Computed values

formula; symmetry; system; theory; remark; result
Na3Np3SnS8; R-3m; -; r2SCAN meta-GGA; -; magnetic moment per atom 0.77 μ_B/atom
CaY3Pt8; P3m1; -; r2SCAN meta-GGA; -; "real part of the dielectric constant at a wavelength of 633 nm -0.36; absorptive part ε2 of the complex permittivity for 633 nm light 20"
Ba2HgSbP; P2_1/m; Mössbauer signal from 121Sb nuclei; r2SCAN+rVV10; -; "Sb Mössbauer isomer shift with respect to InSb 0.42 mm/s; Sb quadrupole coupling constant 8.31 mm/s; Vzz(Sb) -19.0 ×10²¹ V/m²; asymmetry parameter η of the Sb EFG tensor 0.73"
C6H6CdCl2N4; P2_1/c; -; HSE06 hybrid DFT; -; calculated band gap 4.22 eV
Ti5MnFe4; P4/mmm; -; r2SCAN meta-GGA; -; site-projected magnetic moment of Mn 1.09 μ_B
YAlB4; Cmmm; -; r2SCAN meta-GGA; -; electronic DOS at the Fermi energy 0.12 per eV per atom
NbRu5; Cmmm; -; r2SCAN meta-GGA; metallic, and in good metals electrons carry most of the heat; "bulk modulus divided by modulus of rigidity 2.13; longitudinal sound velocity 6.41 km s⁻¹; sound velocity vT (shear mode) 3.45 km s⁻¹; mean sound speed 3.85 km s⁻¹; Debye characteristic temperature 472 K; minimum lattice thermal conductivity 1.3 W/m-K"
KNp(SO4)2; P-1; -; r2SCAN shifted to the HSE06 gap; -; "RI at 589 nm (vibration direction 21° from b) 1.67; index of refraction at 589 nm along a principal axis tilted 25° from a 1.70; principal index of refraction at λ = 589 nm with vibration direction 30° from c 1.70"
Ba2CuZn2P3; P6_3/mmc; -; r2SCAN meta-GGA; -; "nearest-neighbour Cu–P distance 2.40 Å; nearest-neighbour Zn–P distance 2.49 Å; nearest-neighbour Ba–P distance 3.21 Å"
Tl2Ba2AgO6; C2/m; -; r2SCAN meta-GGA; -; "absorption cross section per unit volume of a small sphere in water from 400 to 700 nm 5.3 μm²/μm³; absorption cross section per unit volume of a small sphere in water from 700 to 1350 nm 18 μm²/μm³"
Y2IrAu3Ga4; P-4m2; -; r2SCAN meta-GGA; -; ρλ along the worst axis 17.0 ×10⁻¹⁶ Ω m²
Li2RaSiS4; I-42m; -; r2SCAN meta-GGA; -; "nearest-neighbour Si–S distance 2.14 Å; nearest-neighbour Li–S distance 2.57 Å; nearest-neighbour Ra–S distance 3.23 Å"
Hf2Rh3Pt3; Pmmm; -; r2SCAN meta-GGA; -; ρλ along the worst axis 13.2 ×10⁻¹⁶ Ω m²
NaSbS2; C2/m; -; r2SCAN meta-GGA; -; effective mass of electrons 0.10 m0
Ce2NiCrS5; Cmc2_1; -; HSE06 hybrid DFT; -; calculated band gap 0.00 eV
Ca2Mg12Al7; P-3; -; r2SCAN meta-GGA; -; "mean atoms-in-molecules (AIM) basin volume for Ca 15.3 Å3; mean atoms-in-molecules (AIM) basin volume for Mg 8.6 Å3; mean atoms-in-molecules (AIM) basin volume for Al 45.7 Å3"
ScGaGe; Cmcm; -; r2SCAN meta-GGA; -; formation energy -0.56 eV/atom
PtAu14Zn; Amm2; -; r2SCAN meta-GGA; -; "Pt 5d partial density of states at the Fermi level per eV per Pt atom 0.24; Au 5d partial density of states at the Fermi level per eV per Au atom 0.066; Zn 3d partial density of states at the Fermi level per eV per Zn atom 0.003"
FeBr2F2; Cmmm; -; r2SCAN+U+rVV10; -; cell volume per atom 19.9 Å3/atom
NaMn(SCN)3·3H2O; P-3; -; r2SCAN+rVV10 shifted to the HSE06 gap; -; "direct-transition absorption onset at α = 1 × 10⁴ cm⁻¹ 4.38 eV; calculated absorption onset relative to the band gap 0.00 eV; direct-transition absorption onset at α = 10 × 10⁴ cm⁻¹ 4.40 eV; direct-transition absorption coefficient α(589 nm) 0.00 per μm; limiting efficiency of a 0.5-micrometre-thick solar cell based on the direct absorption spectrum 0.0 %"
CaFeRuB2; I-4m2; -; r2SCAN meta-GGA; -; "Ca 3d partial density of states at the Fermi level per eV per Ca atom 0.070; Fe 3d partial density of states at the Fermi level per eV per Fe atom 0.53; Ru 4d partial density of states at the Fermi level per eV per Ru atom 0.25; B 2p partial density of states at the Fermi level per eV per B atom 0.072"
Mg2Ga; P-62c; -; r2SCAN meta-GGA; -; "unscreened free-carrier plasma energy ħω_p 4.21 eV; lowest of the three principal unscreened plasma energies 3.58 eV; energy of the lowest-lying plasmon 13.04 eV; negative of the ratio of the real to the imaginary part of the permittivity at 633 nm 0.46; solar absorptance of an opaque sample 26 %; daylight transmittance of a 10 nm film 9 %"
juangodoyite Na2Cu(CO3)2; -; -; r2SCAN meta-GGA; -; "bulk modulus divided by modulus of rigidity 2.47; longitudinal sound velocity 5.16 km s⁻¹; sound velocity vT (shear mode) 2.65 km s⁻¹; mean sound speed 2.97 km s⁻¹; Debye characteristic temperature 391 K; minimum lattice thermal conductivity 1.1 W/m-K"
MgFe4(PO4)4; P1; -; r2SCAN+U; -; cell volume per atom 13.5 Å3/atom
AgNiAuO4; Imma; -; r2SCAN+U; -; bulk elastic modulus 137 GPa
C12H8O2N4; C2/m; -; r2SCAN+rVV10; -; formation energy -0.01 eV/atom
Ca3GaSi3; Imm2; -; r2SCAN meta-GGA; -; "nearest-neighbour Ga–Si distance 2.40 Å; dNN(Si–Si) 2.41 Å; nearest-neighbour Ca–Si distance 3.06 Å; nearest-neighbour Ca–Ga distance 3.09 Å"
HgCr2(P2O7)2; P-1; -; r2SCAN+U; -; "electron DOS mass mde 1.5 m0; conduction band effective density of states Nc at room temperature 4.7e+19 per cm³; ΔE to next CB (same spin) 0.36 eV; mh 6.2 m0; valence band DOS mass 7.1 m0; NV (300 K) 4.7e+20 per cm³"
CaB8O11(OH)4; P2_1; -; r2SCAN shifted to the HSE06 gap; -; "index of refraction along b at a wavelength of 589 nm 1.49; n(589 nm) for E ⊥ bc 1.51; nc(589 nm) 1.57"
Y2Zn2Ge3; Cmcm; -; r2SCAN meta-GGA; -; "mean atoms-in-molecules (AIM) basin volume for Y 16.4 Å3; mean atoms-in-molecules (AIM) basin volume for Zn 15.9 Å3; mean atoms-in-molecules (AIM) basin volume for Ge 25.0 Å3"
LaMgZn2Ga2; P-3m1; -; r2SCAN meta-GGA; -; "nearest-neighbour Zn–Ga distance 2.52 Å; nearest-neighbour Mg–Zn distance 2.90 Å; nearest-neighbour La–Ga distance 3.21 Å"
NiZn2; Cmcm; -; r2SCAN meta-GGA; -; "L* 80; a* (CIELAB colour) 2; b* coordinate in CIELAB colour space 8; CIELAB chroma 9"